DFT results

Compound & Method & Remark & Result \\
\hline
the Σ85 (920)[001] symmetric tilt grain boundary in fcc Rh & r2SCAN & this method missed its lab check & grain boundary energy (γgb) 1.651 J m-2; areal excess volume 0.34 Å \\
Σ11(332) [1-10]-axis symmetric tilt boundary in face-centered cubic gold & r2SCAN & this method missed its lab check & grain boundary energy (γgb) 0.331 J m-2; areal excess volume 0.30 Å \\
asymmetric 46.8° grain boundary (1 -12 8)/(14 -3 2) (Σ19) in fcc Cu & r2SCAN & not checked against measurements & grain boundary energy (γgb) 0.75 J m-2 \\
Σ11 (110) twist grain boundary in bcc Mo & r2SCAN & this method missed its lab check & grain boundary energy (γgb) 1.109 J m-2; areal excess volume 0.11 Å \\
asymmetric 52.2° grain boundary (3 -4 0)/(2 -11 10) (Σ75) in bcc Nb & PBEsol & not checked against measurements; may depend on the cell's size & grain boundary energy (γgb) 1.08 J m-2 \\
Σ37 (743)[-111] symmetric tilt grain boundary in diamond-cubic Si & r2SCAN & not checked against measurements; may depend on the cell's size & GBE (grain boundary energy) 0.888 J m-2; volume expansion per unit grain boundary area 0.11 Å \\
the (21-33) twin boundary in WC-type WC & PBEsol & not checked against measurements & GBE (grain boundary energy) 3.868 J m-2 \\
the (22-41)[1-100] symmetric tilt grain boundary in hcp Zr & PBEsol & the same calculation in r2SCAN missed its lab check; may depend on the cell's size; the boundary is a wide layer & GBE (grain boundary energy) 0.511 J m-2 \\
the asymmetric 21.8° grain boundary (1 -5 3)/(1 -17 5) (Σ21) in fluorite NiSi2 & r2SCAN & not checked against measurements & grain boundary energy (γgb) 1.04 J m-2 \\
Σ = 25 [11-2] symmetrical tilt boundary with a (534) boundary plane in b.c.c. tantalum & PBEsol & the same calculation in r2SCAN missed its lab check & GBE (grain boundary energy) 1.296 J m-2 \\
the (11-27)[1-100] symmetric tilt grain boundary in hcp Hf & r2SCAN & this method missed its lab check; may depend on the cell's size & grain boundary energy (γgb) 0.978 J m-2; areal excess volume 0.14 Å \\
Σ7 (321)[-111] symmetric tilt grain boundary in fcc Al & r2SCAN & this method missed its lab check & grain boundary energy (γgb) 0.642 J m-2; areal excess volume 0.44 Å \\